Li2CdZnP2 (R3m)
functional: Boltzmann equation in r²SCAN
average κL at room temperature (BTE, r2SCAN): 4.19 W m-1 K-1
lattice thermal conductivity anisotropy κ_max/κ_min at room temperature (r2SCAN): 1.0
lattice thermal conductivity along the least conductive direction at room temperature (r2SCAN): 4.18 W m-1 K-1
mean relative spectral width of the phonon modes at room temperature from Boltzmann transport theory at the r²SCAN level: 3.4 %

half-Heusler LiMgBi (F-43m)
functional: r2SCAN
net spin moment: 0.00 Bohr magnetons per atom

YPtSi (Pnma)
functional: r2SCAN
theoretical density: 9.27 g/cm³
energy above the convex hull of competing phases: 8 meV/atom
E_coh per atom: 6.11 eV per atom
total density of states (TDOS) at EF: 0.41 per eV per atom

Pt5TlSi (P4/mmm)
functional: r²SCAN, from the Fermi surface
average plasma frequency: 4.48 eV

Cs2PbF6 (P-3m1)
functional: r2SCAN
theoretical density: 5.45 g/cm³
energy above the convex hull of competing phases: -65 meV/atom
E_coh per atom: 3.71 eV per atom

Ba2BiBr (R-3m)
functional: r²SCAN+rVV10
remark: without LO-TO splitting
top zone-centre optical mode: 105 cm^-1

K2GeF6 (P-3m1)
functional: HSE06, on the structure from r²SCAN+rVV10
ion-clamped dielectric constant from the HSE06 hybrid functional: 2.02

CeMgHg2 (Fm-3m)
functional: r2SCAN
enthalpy of formation: -0.48 eV per atom

ZrRhSb (F-43m), (111) surface
functional: r²SCAN+rVV10
remark: may be polar
surface formation energy: 2.09 J/m^2

Tl2HgGeSe4 (I-42m)
functional: r²SCAN+rVV10
theoretical density: 7.66 g/cm³
energy above the convex hull of competing phases: -14 meV/atom
E_coh per atom: 2.94 eV per atom
observed: density = 7.716 g/cm³ (tetragonal, calculated from X-ray cell)

KLiTe (P4/nmm)
functional: Boltzmann equation in r²SCAN
coherence fraction κC/(κP + κC) at room temperature from r2SCAN BTE calculations: 3 %
isotropic average of the lattice thermal conductivity at room temperature at the r2SCAN level: 2.36 W m-1 K-1
ratio of largest to smallest principal lattice thermal conductivity at room temperature from the phonon Boltzmann equation at the r²SCAN level: 1.93
smallest principal value of the lattice thermal conductivity tensor at room temperature from the Boltzmann transport equation with r²SCAN: 1.45 W m-1 K-1
mean relative spectral width of the phonon modes at room temperature from Boltzmann transport theory at the r²SCAN level: 2.1 %

cubic CsPbBr3 (Pm-3m)
functional: DD-r²SCANH with spin-orbit coupling
theoretical band gap: 1.56 eV

Ca2BiCl (R-3m), gap: own, wavelength: 2000, thickness: 500
functional: r²SCAN+rVV10 with independent particles and r²SCAN+rVV10's gap, where absorption reaches 1 per μm
absorption onset (α = 1 μm⁻¹): 1.04 eV

Hf2PbC MAX phase
functional: r2SCAN
enthalpy of formation: -0.72 eV per atom

SrNiH3 (Pm-3m)
functional: r2SCAN
volume: 9.8 Å^3/atom

YAgCdP2 (P3m1), gap: HSE06, wavelength: 589, thickness: 500
functional: an independent-particle absorption spectrum (r²SCAN, shifted to HSE06's gap)
theoretical optical absorption edge minus bandgap: 0.29 eV
spread in the absorption edge across light polarizations: 0.20 eV
optical absorption coefficient α at 589 nm: 14.33 per μm
photovoltaic efficiency limit for an absorber thickness of 500 nm: 26.6 %
RI at 589 nm: 4.86
birefringence at 589 nm: 0.502

Cs2PbO3 (Cmcm)
functional: HSE06
enthalpy of formation: -1.14 eV per atom

Rb2GeF6 (P-3m1)
functional: r2SCAN
ε(0): 5.8

ZnSe
functional: r²SCAN+rVV10
enthalpy of formation: -0.83 eV per atom
observed: formation enthalpy = -163 kJ/mol (298 K)

Sr2BiI (R-3m)
functional: r²SCAN+rVV10
ε(0): 11.6

Mg3CdS4 (P-43m)
functional: r2SCAN
theoretical band gap: 3.28 eV

MoPt2Si3 (Pmc2_1)
functional: r2SCAN
enthalpy of formation: -0.65 eV per atom

Hg3CdTe4 (P-43m)
functional: r²SCAN+rVV10
volume: 34.7 Å^3/atom

scheelite ZrGeO4
functional: HSE06
theoretical band gap: 5.78 eV